Computed values

TiTa$_{2}$W$_{5}$ (Pm, no. 6); MACE-MPA-0 (machine-learned potential); shear modulus (Hill average) 99.22 GPa; Young's modulus (Hill average) 266.2 GPa; Poisson's ratio (Hill average) 0.342; longitudinal speed of sound in a polycrystal 4.979 km/s; transverse speed of sound in a polycrystal 2.442 km/s; elastic Debye temperature 320.2 K
Ru$_{2}$CoNiAl$_{4}$ (P4mm, no. 99); PET-OMat-S (machine-learned potential); shear modulus (Hill average) 95.57 GPa; Young's modulus (Hill average) 242.7 GPa; elastic constant C11 257.6 GPa; elastic constant C12 135.5 GPa; elastic constant C13 125.3 GPa; elastic constant C33 297.1 GPa
KAuTeSe$_{2}$ (C2/c, no. 15); PET-OMat-S+D3(BJ) (machine-learned potential); shear modulus (Hill average) 8.51 GPa; Young's modulus (Hill average) 22.96 GPa; Poisson's ratio (Hill average) 0.348; longitudinal speed of sound in a polycrystal 2.458 km/s; transverse speed of sound in a polycrystal 1.185 km/s; elastic Debye temperature 129.7 K
Ta$_{3}$Ni$_{4}$ (I4/mmm, no. 139); PET-OMat-S (machine-learned potential); shear modulus (Hill average) 71.97 GPa; Young's modulus (Hill average) 193.3 GPa; elastic constant C11 263.3 GPa; elastic constant C12 218.4 GPa; elastic constant C13 134.6 GPa; elastic constant C33 345.4 GPa
half-Heusler LuNiSb (F-43m, no. 216); AM05+U; shear modulus (Hill average) 65.20 GPa; Young's modulus (Hill average) 162.5 GPa; elastic constant C11 213.9 GPa; elastic constant C12 52.93 GPa; elastic constant C44 56.60 GPa; Poisson's ratio (Hill average) 0.246
Ga$_{4}$AlSb$_{5}$ (Cm, no. 8); PET-MAD-S 1.6 (machine-learned potential); shear modulus (Hill average) 27.62 GPa; Young's modulus (Hill average) 69.76 GPa; Poisson's ratio (Hill average) 0.263; Vickers hardness (empirical estimate) 4.170 GPa; longitudinal speed of sound in a polycrystal 4.052 km/s; transverse speed of sound in a polycrystal 2.297 km/s
MnReB$_{8}$ (P2/m, no. 10); PET-OMat-S (machine-learned potential); shear modulus (Hill average) 199.4 GPa; Young's modulus (Hill average) 476.9 GPa; Poisson's ratio (Hill average) 0.196; longitudinal speed of sound in a polycrystal 8.698 km/s; transverse speed of sound in a polycrystal 5.350 km/s; elastic Debye temperature 886.0 K
CoMoSe$_{4}$ (P2/c, no. 13); PET-OMat-S (machine-learned potential); shear modulus (Hill average) 54.58 GPa; Young's modulus (Hill average) 138.0 GPa; Poisson's ratio (Hill average) 0.264; longitudinal speed of sound in a polycrystal 4.951 km/s; transverse speed of sound in a polycrystal 2.802 km/s; elastic Debye temperature 349.2 K
Ba$_{3}$V$_{2}$O$_{7}$ (I4/mmm, no. 139); PET-OMat-S (machine-learned potential); shear modulus (Hill average) 48.94 GPa; Young's modulus (Hill average) 126.0 GPa; elastic constant C11 174.6 GPa; elastic constant C12 65.97 GPa; elastic constant C13 60.10 GPa; elastic constant C33 166.3 GPa
Zr$_{3}$Ni$_{4}$ (I4/mmm, no. 139); MACE-MPA-0 (machine-learned potential); shear modulus (Hill average) 47.76 GPa; Young's modulus (Hill average) 125.3 GPa; elastic constant C11 164.5 GPa; elastic constant C12 96.50 GPa; elastic constant C13 82.85 GPa; elastic constant C33 150.3 GPa
Cd$_{5}$Be$_{2}$STe$_{6}$ (Cm, no. 8); PET-OMat-S+D3(BJ) (machine-learned potential); shear modulus (Hill average) 16.82 GPa; Young's modulus (Hill average) 45.06 GPa; Poisson's ratio (Hill average) 0.339; longitudinal speed of sound in a polycrystal 3.499 km/s; transverse speed of sound in a polycrystal 1.727 km/s; elastic Debye temperature 187.9 K
BaCaTe$_{2}$ (P4/mmm, no. 123), on the lattice of BaSrTe2; vdW-DF-C09; shear modulus (Hill average) 21.96 GPa; Young's modulus (Hill average) 54.11 GPa; elastic constant C11 57.91 GPa; elastic constant C12 31.50 GPa; elastic constant C13 10.81 GPa
C$_{4}$H$_{6}$Te$_{4}$ (P2$_{1}$/c, no. 14); r²SCAN+D3(BJ) (remark: doubtful: the cells may differ in a second way, such as a distortion that only some of them made, so their differences needn't come from the stated change); shear modulus (Hill average) 10.23 GPa; Young's modulus (Hill average) 26.11 GPa
Pd$_{6}$SbTe$_{2}$ (I4mm, no. 107); PET-OMat-S (machine-learned potential); shear modulus (Hill average) 20.79 GPa; Young's modulus (Hill average) 57.91 GPa; elastic constant C11 114.8 GPa; elastic constant C12 64.84 GPa; elastic constant C13 83.00 GPa; elastic constant C33 127.8 GPa
K$_{2}$PbCl$_{4}$ (C2/m, no. 12); PET-OMat-S (machine-learned potential); shear modulus (Hill average) 7.66 GPa; Young's modulus (Hill average) 19.65 GPa; Poisson's ratio (Hill average) 0.282; longitudinal speed of sound in a polycrystal 2.866 km/s; transverse speed of sound in a polycrystal 1.579 km/s; elastic Debye temperature 163.4 K
Ti$_{3}$Ni$_{13}$ (P-6m2, no. 187); MACE-MPA-0 (machine-learned potential); shear modulus (Hill average) 80.81 GPa; Young's modulus (Hill average) 211.4 GPa; elastic constant C11 303.5 GPa; elastic constant C12 141.8 GPa; elastic constant C13 106.7 GPa; elastic constant C33 331.8 GPa